DFT results

Crystal  Space group  Functional  Remark  ΔEf [eV per atom]  experimental value
In4PbGe3Te4  No. 6  r²SCAN  doubtful: it includes the strain energy of another functional's geometry  -0.26  -
MgAl2Se2S2  C2  LDA  -  -1.11  -
Zr2AgZn6  No. 191  r²SCAN  -  -0.21  -
ZrNb4Mn5  P4/mmm  HSE06  doubtful: it includes the strain energy of another functional's geometry  0.54  -
NbMo2S2Se4  No. 8  HSE06+D3(BJ)  doubtful: it includes the strain energy of another functional's geometry  -0.90  -
YLu2AlLa12O4  No. 25  MACE-MPA-0 (machine-learned potential)  -  -1.23  -
Mg2La3Ag  No. 123  HSE06  doubtful: it includes the strain energy of another functional's geometry  -0.20  -
V8Ni  No. 139  MACE-MPA-0 (machine-learned potential)  -  -0.05  -
MgYPd2  P4/mmm  PET-OMat-S (machine-learned potential)  -  -0.79  -
C14 ZrV2  -  SevenNet-l3i5 (machine-learned potential)  -  0.02  -
powellite (calcium molybdate)  -  HSE06  -  -2.59  formation enthalpy = -369.5 kcal/mol (298 K)
MnRhP  No. 62  r²SCAN  -  -0.76  -
MnNi3Te3Se  No. 160  LDA  doubtful: it includes the strain energy of another functional's geometry  -0.09  -
Ba3NiRu2Ir3As6  F222  SOGGA  doubtful: it includes the strain energy of another functional's geometry  -0.65  -
Ag2Co6CuIrAl6  No. 107  PBEsol  -  -0.07  -
Sr2PdAl  No. 160  r2SCAN+SOC  doubtful: it includes the strain energy of another functional's geometry  -0.49  -